Computed values

* amorphous SiO$_{2}$ surface bearing 4.1 OH per square nanometre, etch step (*O)2SiF2 + HF(g) → (*O)SiF3 + *OH (HF breaking the Si-O back bond; once the site has reacted with 1 HF), at a site where one Si atom starts bonded to F at 1.57, F at 1.58, O at 1.59, O at 1.61 Å, 1.45 nm² cell: transition-state theory on ωB97M-V//r2SCAN+rVV10 (remark: r2SCAN+rVV10 missed its lab check on barriers; one patch of a glass that a learned potential made; one site of one small amorphous model; the surface is metastable, as it has a lower form) log10 of the rate in s⁻¹ at which a free site reacts over the barrier with the gas at 1 Torr, 25 °C -10.9, log10 of the rate in s⁻¹ at which a free site reacts over the barrier with the gas at 1 Torr, 250 °C -5.2, log10 of the rate in s⁻¹ at which a free site reacts over the barrier with the gas at 1 Torr, 600 °C -2.1, log10 k (k in s⁻¹) at 25 °C, starting from the adsorbed state -10.3, log10 k (k in s⁻¹) at 250 °C, starting from the adsorbed state -0.6, log10 k (k in s⁻¹) at 600 °C, starting from the adsorbed state 4.6
* Zn/Ti co-substituted wurtzite GaN with cation-site fractions of 16.7% Zn and 16.7% Ti, stress-free, one quasi-random Ga32Zn8Ti8N48 cell, uniform polarization reversal through the layered hexagonal structure: r2SCAN (remark: the same calculation in r2SCAN+rVV10 missed its lab check; real films switch at far lower fields) forward intrinsic coercive field (maximum-slope estimate from the switching path) 29.0 MV/cm, theoretical intrinsic coercivity from the steepest slope of the polarization-reversal path, backward 29.3 MV/cm
* superlattice of alternating (001) layers of anatase TiO$_{2}$ and GeO$_{2}$, 3 and 1 cation planes in turn, stress-free, space group P-4m2, the ideal anatase cell's axes a ≤ b: r2SCAN+rVV10 (remark: this method missed its lab check) polar soft-mode frequency ω$_{SM}$ along a 274 1/cm, soft-mode frequency (E ∥ b) 274 1/cm, soft-mode wavenumber along c 411 1/cm, relative weight of the soft mode in the phonon part of the permittivity (E ∥ a) 0.46, b-axis soft-mode contribution normalized to the b-axis ionic dielectric constant 0.46, soft-mode share of the c-axis lattice permittivity 0.95
* amorphous In-Ga-Zn oxide (In:Ga:Zn = 1:4:1), Ga atom (neighbours O at 1.82, 1.82 and 1.91 Å; nearest metal Ga at 3.13 Å; 1.73 Å from the defect) with the most spin in its sphere at an O vacancy (charge +1; the missing O was bonded to 3 Ga; nearest metals Ga at 1.7 Å, Ga at 2.0 Å, Ga at 2.1 Å, Ga at 2.8 Å and Ga at 3.4 Å): LAK on r2SCAN geometries (remark: not checked against measurements; a learned potential made the glass; the isotropic part lacks core polarization; this form is never the stable one in HSE06) isotropic hyperfine coupling a$_{iso}$ of gallium-69 2042 MHz, smallest-magnitude principal component of the ⁶⁹Ga HFC tensor 1964 MHz, principal ⁶⁹Ga HFCC (middle in magnitude) 1966 MHz, ⁶⁹Ga hyperfine principal value (largest in magnitude) 2197 MHz
* amorphous phase of In-Ga-Zn-O with 4:1:1 cation stoichiometry, In atom (bonded to 5 O; 2.92 Å from the defect) at an O vacancy holding two H (charge +2; as one H on metal and a hydroxyl; the missing O was bonded to 3 In and 1 Ga; nearest metals In at 2.2 Å, In at 2.2 Å, In at 2.3 Å, Ga at 2.4 Å and In at 3.1 Å): r2SCAN (remark: such values missed their lab check, which had only other elements; a learned potential made the glass) ¹¹⁵In quadrupolar coupling constant C_Q -141 MHz, electric field gradient asymmetry parameter 0.74
* the aqueous conversion of [Ti(C6H7O7)(OH)(H2O)3]²⁺ (distorted octahedral, singlet, ligand bound by 1 alcohol O and 1 carboxyl O, protonated at carboxyl O ×3) to [Ti(C6H7O7)(OH)(H2O)4]²⁺ (octahedral, singlet, ligand bound by 1 alcohol O, protonated at carboxyl O ×3), balanced by liquid water; ligand, in any protonation state: citrate: PBE0-D3(BJ)/SMD//B3LYP-D4 with no outer waters (remark: not checked against measurements) standard Gibbs energy change at 25 °C 31.6 kJ/mol
* Zn/Hf co-doped rocksalt AlN with 4.17% Zn and 4.17% Hf on the cation sites, stress-free, one quasi-random Al44Zn2Hf2N48 cell: HSE06 on r2SCAN+rVV10 geometries (remark: the same calculation in r2SCAN+rVV10 missed its lab check) energy relative to the wurtzite phase 301.6 meV per formula unit
* outward diffusion of H at the Ni-terminated δ-Ni2Si(100) surface, axes b < a < c, 1.9 H atoms/nm², from its most stable site 2.15 to 4.3 Å deep to that up to 2.15 Å deep, no tunneling: rev-vdW-DF2 + harmonic transition-state theory (remark: not checked against measurements) log10 k (k in s⁻¹) at 200 °C 9.6, log10 k (k in s⁻¹) at 300 °C 10.2, log10 k (k in s⁻¹) at 400 °C 10.6
* gas-phase reaction Al(dmap)I2 → Al(CH3)I2 + CH3N(CH3)CH2CHO, dmap: 1-dimethylamino-2-propoxide: optB88-vdW//PBE0-D3(BJ) (remark: not checked against measurements) ΔH$_{rxn}$ at 298 K 276.5 kJ/mol
* H⁺ fragment ion production via e⁻ + AlH$_{3}$(CO) → AlH$_{2}$(CO) + H⁺ + 2e⁻ in the gas phase: PBE0-D3(BJ)//ωB97X-D3(BJ) (remark: not checked against measurements) thermochemical threshold at 0 K 16.56 eV
* aqueous cleavage of the Si-N bond of Si(NH2)3-NH2 (a cluster model of silicon nitride) by acetic acid, 3 further explicit waters, etchant at 1 mol/L, an alternative to the lowest path found, associative path: LC-ωPBE-D3(BJ)/SMD//B3LYP-D4 (remark: this method missed its lab check; ωB97M-V's Si-N barriers are far below those from measured etch rates) Gibbs free energy barrier at 25 °C (largest rise from the reactants or any preceding minimum) 23.3 kJ/mol
* bond scission of adsorbed CH$_{2}$CH that gives C$_{2}$H$_{2}$* and H* on rhodium (111): r2SCAN+rVV10//rev-vdW-DF2 (remark: not checked against measurements; the slab's lower magnetic state isn't used) surface reaction energy ΔE, each adsorbate in its own cell -0.46 eV
* bare RuAl(110), Cl atom (bonded to Al and 2 Ru of the surface; one of 2 alike) of reacted SOCl2 (split into OS (on Al and Ru) and 2 × Cl (on Al and Ru)), coverage 1.00 per nm²: r2SCAN ΔSCF on r2SCAN+rVV10 geometries (remark: its lab check passed, but had no case like this; other products may be lower) E$_{B}$(Cl 2p3/2) (E$_{F}$ = 0, calibrated to one experimental line) 198.83 eV
* gas-phase DI channel e⁻ + PCl$_{2}$ → 2e⁻ + PCl⁺ + Cl: r2SCAN-D4//ωB97X-D3(BJ) (remark: not checked against measurements) thermochemical threshold at 0 K 12.69 eV
* an O vacancy with added H near the interface of amorphous Al2O3 on amorphous InGaZn4O7, 0.7 Å into the amorphous Al2O3 from interface 1: r2SCAN (remark: one site in one model; shallow levels aren't counted; the passivant doesn't stay bonded at the defect; includes a wider rearrangement of the stack; its depth differs with its charge) only stable charge state within the gap of amorphous InGaZn$_{4}$O$_{7}$ 3 e
* pair of neutral Zn and Xe atoms in vacuum, lowest electronic state found, spin-unrestricted: scalar-relativistic r2SCAN S² expectation value at an internuclear distance of 0.7 Å 2.01, S² expectation value at an internuclear distance of 0.8 Å 0.00, S² expectation value at an internuclear distance of 0.9 Å 0.00, S² expectation value at an internuclear distance of 1 Å 0.00, S² expectation value at an internuclear distance of 1.1 Å 0.00, S² expectation value at an internuclear distance of 1.2 Å 0.00
* CH$_{3}$N(CH)NH$_{2}$/Co(0001): rev-vdW-DF2 (remark: this method missed its lab check) energy of formation from CH$_{4}$(g), NH$_{3}$(g) and H$_{2}$(g) 2.89 eV
* clean W(110) surface, reaction AlMe3 → AlMe2* + Me* (AlMe3 = trimethylaluminium) at a full inhibitor layer of acetic acid (bound by AcOH → C2H3O2* + ½ H2; 7.4 per nm²), 1.48 nm² cell, gas at 10 Pa: transition-state theory on rev-vdW-DF2//r2SCAN+rVV10 (remark: not checked against measurements; from a constrained structure, not a true saddle; the final products' energy is unknown; with estimated vibrations) log₁₀ of the net reaction rate per surface site (s⁻¹) at 150 °C, side reactions ignored -59.0, log₁₀ of the net reaction rate per surface site (s⁻¹) at 250 °C, side reactions ignored -48.1, log₁₀ of the net reaction rate per surface site (s⁻¹) at 350 °C, side reactions ignored -40.7
* AsNb (space group I4$_{1}$md), free-standing (001) nanofilm (thickness 0.59 nm), 4 atomic layers, unlike faces with the top one Nb-terminated, with 8.3 H atoms/nm² adsorbed in an ordered layer on the top face: PBEsol on rescaled r2SCAN geometries (remark: not checked against measurements) adsorption energy per H atom relative to ½ H$_{2}$ (negative = bound, no ZPE) -0.91 eV
* formation of Si(CH$_{3}$)(ONH$_{2}$)(OSiH$_{3}$)$_{2}$ and SiH$_{3}$(OH) from Si(CH$_{3}$)(OSiH$_{3}$)$_{3}$ and NH$_{2}$OH in aqueous solution, undissociated molecules at 1 mol/L in pure water, no explicit solvent: PBE0-D3(BJ)/SMD//B3LYP-D4 (remark: checked against only a few measurements) Gibbs free energy of reaction at 25 °C 19.7 kJ/mol
* NH$_{2}$/H-terminated AlN(10$\bar{1}$0) (one NH$_{2}$ on each top-layer Al, one H on each top-layer N), Al atom (in AlCl2; bonded to 2 Cl, and to 2 N of the surface) of the adsorbed product of the step N-H* + AlCl3 → N-AlCl2* + HCl, coverage 1.08 per nm²: PBEsol ΔSCF on r2SCAN+rVV10 geometries (remark: its lab check passed, but had no case like this; its calibration, in a metal, may not carry over; the product may have lower forms) Al 2p3/2 binding energy (referenced to the vacuum level of the adsorbate-free surface, calibrated to one measured line) 78.59 eV
* first intermediate in the aqueous cleavage of the Ge-Ge bond of Ge(OH)3-GeH3 (a cluster model of germanium) by water, 3 further explicit waters, in pure water, associative path; at this point: adduct: ωB97M-V/SMD//B3LYP-D4 Ge(central)–Ge(leaving) Wiberg index 0.90, IAO-derived charge of the germanium center 1.33 e, IAO partial charge of the leaving germanium atom 0.23 e
* the aqueous cleavage of the Si-N bond of Si(CH2SiH3)(OH)2-NHSiH3 (a cluster model of SiCN) by water (helped by H3PO4), 3 further explicit waters, etchant at 1 mol/L, associative path: r2SCAN-D4/SMD//B3LYP-D4 (remark: this method missed its lab check; the change with temperature is unreliable; ωB97M-V's Si-N barriers are far below those from measured etch rates) lg(k/s⁻¹) per bond from Eyring theory at 80 °C and c(etchant) = 1 mol/L 5.4, lg(k/s⁻¹) per bond from Eyring theory at 160 °C and c(etchant) = 1 mol/L 4.8
* B$_{4}$LaRu$_{4}$ (space group P4$_{2}$/n), r2SCAN structure: LAK ⟨v$_{F}$⟩ 2.06 ×10⁵ m/s
* am-InGaZnO$_{4}$, Zn atom (bonded to 4 O at 1.87 to 2.07 Å), defect-free, quenched sample 7: r2SCAN (remark: such values missed their lab check; a learned potential made the glass; the sign means little, as η is near 1) electric quadrupole interaction constant C_Q(⁶⁷Zn) 23.4 MHz, electric field gradient asymmetry parameter 0.91
* NTi$_{2}$ (space group P4$_{2}$/mnm), W diffusion via vacancies, on Ti's site, paired with a vacancy of Ti, rich limits set by the pure elements or spontaneous vacancies, ignoring other compounds: optB86b-vdW on r2SCAN geometries (remark: the same calculation in r2SCAN missed its lab check; diffusion in real samples may be far faster) activation energy of diffusion with equilibrium vacancies, Ti-rich 7.13 eV, activation energy of diffusion with equilibrium vacancies, N-rich 4.96 eV
* alpha-Al$_{2}$O$_{3}$ (space group R$\bar{3}$c), Fe in an interstitial position (Fe$_{i}$), charge +3, spin 1/2, about Ci symmetry, nucleus: Al with 6 O at 1.80 to 2.10 Å, 2.85 Å from the atom with the most spin, mean of 2 alike, the higher in isotropic coupling's size of 2 such: HSE06 (remark: the isotropic part lacks core polarization) ²⁷Al Fermi contact coupling A$_{iso}$ 6.83 MHz, axial part b of the aluminum-27 hyperfine interaction (A∥ = A$_{iso}$ + 2b) 1.22 MHz
* Mo_5 cluster on monolayer MoS$_{2}$, lowest form found, unreacted with the surface: r2SCAN+rVV10 (remark: this method missed its lab check; rests on an intact structure that is metastable against reacting with the surface) cluster binding energy per atom vs. separated adatoms on the surface (positive = bound) 2.04 eV, energy cost of splitting off one atom as an isolated adatom 2.93 eV, energy per atom relative to the bulk metal 2.79 eV, average binding energy per atom of the supported cluster, free-atom reference (positive = bound) 3.19 eV, energy to split into supported clusters of 3 and 2 atoms 4.17 eV
* gaseous ZnS, name: zinc monosulfide: r2SCAN-D4//ωB97X-D3(BJ) (remark: this method's mean absolute error is over its lab check's limit) EA (adiabatic) 2.49 eV
* a-HfO$_{2}$ slab with 6.7 surface OH per nm², reaction SiMe3(NHSiMe3) → SiMe3* + NHSiMe3* (SiMe3(NHSiMe3) = hexamethyldisilazane), 1.19 nm² cell: optB88-vdW//r2SCAN+rVV10 (remark: not checked against measurements; a product has no bond to the surface, and might desorb; one patch of a glass that a learned potential made) reaction energy with the products still adsorbed, referenced to the separated reactants -1.00 eV
* the gas-phase dissociative electron attachment e⁻ + n-C3F7OCF=CF2 → CF3CFCF2OCFCF2 + F⁻, parent molecule: perfluoro(propyl vinyl ether): PBE0-D3(BJ)//ωB97X-D3(BJ) (remark: not checked against measurements) thermochemical threshold at 0 K 1.57 eV
* reaction WF$_{2}$Cl$_{2}$(g) + e⁻ → WF$_{2}$Cl⁺(g) + Cl⁻(g) + e⁻: ωB97M-V//ωB97X-D3(BJ) (remark: not checked against measurements; a ground state's spin is unsure) thermochemical threshold at 0 K 8.56 eV